Simulation summary

orthorhombic Li3CuS2 (No. 72)
functional: PBE
magnetic moment per atom: 0.00 μ_B/atom